Calculated properties

IrBe2Al intermetallic [Fm-3m] by DFT-PBEsol → ΔEf -0.38 eV per atom
CdBe3Se4 (cadmium beryllium selenide) [Pmn21] by r²SCAN+rVV10 → ΔEf -0.85 eV per atom
Au4WO5 [I-4] by r²SCAN+U → ΔEf -0.75 eV per atom
wurtzite CdS [P63mc] by r²SCAN+rVV10 → ΔEf -0.79 eV per atom [lab value: formation enthalpy = -144 kJ/mol, or -0.746 eV/atom (298 K)]